Computed values

Crystal, System, Theory, Remark, E_mix (reference: CrCl3 and TiCl3 sheets of the same type) [meV atom⁻¹]
TiCrCl6, sheet, PBEsol+SOC, doubtful: the cell and its end members may not have kept one structure, 17.49